Simulation summary

At the DD-PBE0 on HSE06 geometries level, Os on In's site in bixbyite In2O3 (Ia-3) (charge +1, spin 1, on the In site with 6 O at a mean 2.18 Å, about Ci symmetry, nucleus: In with 6 O at 2.12 to 2.29 Å, 3.36 Å from the atom with the most spin, mean of 2 alike) (remark: the isotropic part lacks core polarization) shows an indium-115 isotropic HFC constant of 110 MHz and an anisotropic ¹¹⁵In hyperfine interaction constant b (A∥ = a + 2b) of 3.41 MHz.

According to DFT (PBEsol), the Ni_Ru defect at the Σ9 (221)[1-10] symmetric tilt GB in CsCl-type RuAl (areal solute density 1.25 atoms/nm²) (remark: not checked against measurements; the solute's site lies off the boundary plane) has an E_seg (best site, relative to the matching site in bulk RuAl, negative if bound) of -0.04 eV.

According to r2SCAN on HSE06 geometries, the F-Ti pair (FO–TiHf) in o-hafnia (Pca21, no. 29) (charge +2, spin 1/2, on the O site with 3 Hf at a mean 2.10 Å, about C1 symmetry, nucleus: Hf with 7 O at 2.02 to 2.33 Å, 2.33 Å from the atom with the most spin) (remark: the electron may be partly the host's own) has a N↑ − N↓ in the atom's Voronoi cell of -0.004 electrons.

At the LAK on r2SCAN geometries level, an O atom (bonded to 1 In and 2 Ga; to 1 In and 3 Ga without the defect; 1.51 Å from the defect) at an O vacancy (charge +2; the missing O was bonded to 1 In and 2 Ga; nearest metals Ga at 1.8 Å, Ga at 2.3 Å, In at 2.5 Å, In at 3.1 Å and In at 3.4 Å) in amorphous indium-gallium oxide (1:1 In:Ga) (remark: such values missed their lab check; a learned potential made the glass) shows a nuclear quadrupole coupling constant C_Q of ¹⁷O of 3.73 MHz.

At the rev-vdW-DF2//r2SCAN+rVV10 level, the reaction O-V(NMe2)3* → O-VH(NMe2)2* + MeN=CH2 (β-hydride elimination; following O-H* + V(NMe2)4 → O-V(NMe2)3* + HNMe2; the grafted V is bonded to one O of the surface) on hydroxylated α-cristobalite SiO2(101) with 4.9 single silanols per nm² (surface cell area 1.63 nm²) (remark: not checked against measurements; the reference surface isn't in its lowest form) shows a desorption energy E_des (gaseous product) of 0.81 eV.

At the r2SCAN+rVV10//rev-vdW-DF2 level, HCl* → Cl* + H* on mixed Al/Co-terminated CoAl(110), Cl-precovered at 7.7 per nm² (0.91 nm² surface supercell) (remark: not checked against measurements; the slab's lower magnetic state isn't used) shows a ΔE of reaction with adsorbates at infinite separation of -1.36 eV.

At the LAK on r2SCAN geometries level, an O atom (bonded to 2 In and 2 Zn; 3.33 Å from the defect) at interstitial H (charge +1; as a hydroxyl; nearest metals In at 2.5 Å, Zn at 2.5 Å, In at 2.6 Å, In at 2.8 Å and In at 3.0 Å) in amorphous In-Ga-Zn oxide (In:Ga:Zn = 4:1:1) (remark: such values missed their lab check; a learned potential made the glass) shows a nuclear quadrupole coupling constant C_Q of ¹⁷O of 2.73 MHz.

According to DFT (r2SCAN), Zr migration by the vacancy mechanism in TiSi (Pnma) (on Ti's site, paired with a vacancy of Ti, axes b < c < a, rich limits set by the pure elements or spontaneous vacancies, ignoring other compounds) (remark: this method missed its lab check; diffusion in real samples may be far faster) has an Ea for diffusion, equilibrium cv, Ti-rich of 6.85 eV and an Ea for diffusion, equilibrium cv, Si-rich of 5.24 eV.

According to HSE06 on r2SCAN geometries, a Ga atom (bonded to 4 O; 3.92 Å from the defect) at an O vacancy holding two H (charge +2; as one H on metal and a hydroxyl; the missing O was bonded to 2 In and 2 Zn; nearest metals In at 2.1 Å, In at 2.1 Å, Zn at 2.2 Å, Zn at 2.5 Å and Ga at 3.4 Å) in InGaZnO4 (amorphous, quench rate = 3 K/ps) (remark: such values missed their lab check; a learned potential made the glass) has a NQCC C_Q for Ga-71 of -15.1 MHz.

According to PBE0-D3(BJ)//ωB97X-D3(BJ), the gas-phase ligand exchange Zr(N(CH3)2)4 + Al(CH3)3 → Zr(N(CH3)2)3(CH3) + Al(N(CH3)2)(CH3)2 (remark: not checked against measurements) has an enthalpy change from reactants to products at 298 K of 8.0 kJ mol⁻¹.

According to rev-vdW-DF2, the TS geometry for migration of atomic fluorine into the CoSi2(110) surface terminated by both Co and Si (F coverage 1.2 × 10¹⁴ cm⁻², lowest-energy adsorption site ↔ lowest-energy subsurface site no deeper than 2.15 Å) has a vertical offset of F above the highest atoms of the clean substrate of -1.29 Å, a F–Si NN distance of 1.77 Å, a F–Co NN distance of 1.91 Å and an atoms-in-molecules (AIM) charge of fluorine of -0.92 e.

According to DFT (r2SCAN), Ge-substituted cubic BN (F-43m) ([Ge] = 2.7×10²¹ cm⁻³, 3.12% of B sites) (periodic charge-neutral doping, pristine r2SCAN lattice constants, SOC not included) (remark: not checked against measurements) has an EF − EC of 0.735 eV.

At the DFT (r2SCAN) level, the nickel-containing Σ = 3 (112)[1-10] symmetrical tilt boundary in face-centred cubic Rh (replacing Rh, 2.83 solute atoms per nm²) shows a d_min(Ni-Rh) of 2.54 Å, a Bader charge on the nickel solute of 0.22 e and a GB expansion along the plane normal, referenced to the clean GB of -0.06 Å.

At the HSE06 on r2SCAN geometries level, a Ga atom (bonded to 5 O; 3.72 Å from the defect) at an O vacancy holding one H (charge -1; as H on metal; the missing O was bonded to 2 In and 2 Ga; nearest metals In at 1.8 Å, Ga at 2.0 Å, In at 2.1 Å, Ga at 2.5 Å and Ga at 3.7 Å) in amorphous indium-gallium oxide (1:2 In:Ga) (remark: such values missed their lab check; a learned potential made the glass; metals trap two of the electrons, and in HSE06 such forms are almost never as stable as charge +1) shows a NQCC C_Q for Ga-71 of -16.2 MHz.

According to DFT (r2SCAN), Ar trapped at a vacancy of Ta in TaC (Fm-3m) (remark: not checked against measurements; the small cell strains the interstitial, raising its energy) has a log10 of the vacancy-to-host-atom ratio at which half of the argon is trapped at 100 °C of -80.2, a log10 of the vacancy-to-host-atom ratio at which half of the argon is trapped at 400 °C of -43.9 and a log10 of the vacancy-to-host-atom ratio at which half of the argon is trapped at 800 °C of -27.1.

According to ωB97M-V/C-PCM//B3LYP-D4, the oxidative attack of H2SO5 in water on the Si–Si bond of Si(OH)2-Si at a (100)-type edge of the hydrogen-terminated Si10 cage model of silicon (multi-step oxidation pathway, 3 extra explicit waters, 1 mol L⁻¹ pre-associated etchant) (remark: this method missed its lab check) has a Gibbs free energy barrier at 25 °C (largest rise from the reactants or any preceding minimum) of 86.5 kJ mol⁻¹ and a log10 of the Eyring rate constant per bond (s⁻¹) at 25 °C and 1 M preassociated etchant of -2.4.